Calculated properties

When the reaction [C4H9O3P]H* + Hf(MeCp)2Me(OMe) → [C4H9O3P]Hf(MeCp)2(OMe)* + CH4 (Hf(MeCp)2Me(OMe) = methoxo(methyl)bis(methylcyclopentadienyl)hafnium) at a full inhibitor layer of butylphosphonic acid (bound by BuPO3H2 + OH* → PC4H10O3* + H2O; 3.4 per nm²), less one molecule per cell, on non-crystalline SiO2 with 4.1 surface OH groups per square nanometer (1.45 nm² cell) is calculated with HSE06-D3(BJ)//r2SCAN+rVV10 (remark: not checked against measurements; from a constrained structure, not a true saddle; one patch of a glass that a learned potential made; the slab has a lower form; the true top may be higher), the ETS − E(separated reactants) is -0.22 eV and the ΔE‡ (from the adsorbed state) is 0.78 eV.